| Formula | System | Functional | Change in GeH height from 0 to 10.32 fs [Å] | Change in GeH height from 0 to 21.69 fs [Å] | Change in GeH height from 0 to 35.46 fs [Å] | Change in GeH height from 0 to 50.18 fs [Å] | Change in GeH height from 0 to 68.05 fs [Å] | Change in GeH height from 0 to 88.24 fs [Å] |
|---|---|---|---|---|---|---|---|---|
| slab of Si0.5Ge0.5(100)-(2×1) with one H at each end of every surface dimer | recoil ejection of GeH from the surface, kick along the outward normal to the group GeH as a whole, which has 1 Ge-Ge and 2 Ge-Si bonds to the surface and whose Ge lies 1.46 Å below the highest atom, 1.22 nm² cell at 0 K, one trajectory after a recoil of 9.53 eV | r²SCAN molecular dynamics | 0.510 | 1.02 | 1.55 | 2.02 | 2.52 | 3.00 |